{"formula": "clean TiN(100) slab", "case": "Hf atom (bonded to 4 O, and to N of the surface) of intact adsorbed Hf(OMe)4, adsorption density 0.86 nm⁻²", "xc": "r²SCAN+rVV10", "Hf-O bond distance [Å]": 2.06, "adsorbate–surface Hf–N bond length [Å]": 1.98, "height above the topmost non-hydrogen atom of the adsorbate-free surface [Å]": 2.0}
{"formula": "α-cristobalite SiO2(101) slab with single (Q3) silanols at a coverage of 4.9 nm⁻²", "case": "Hf atom (in C6H19AlHfN3O2; bonded to O and 3 N) of the adsorbed product of the step Al-O-H* + Hf(NMe2)4 → Al-O-Hf(NMe2)3* + HNMe2 (earlier: AlMe3 monomer binds at O-H and loses Me as CH4, then H2O replaces the grafted group's Me with OH, releasing CH4 (twice)), adsorption density 0.61 nm⁻²", "xc": "r²SCAN+rVV10", "remark": "the product may have lower forms", "Hf-O bond distance [Å]": 1.91, "shortest Hf–N bond [Å]": 2.02, "distance from Hf to its farthest bonded N neighbor [Å]": 2.12, "height above the topmost non-hydrogen atom of the adsorbate-free surface [Å]": 2.7}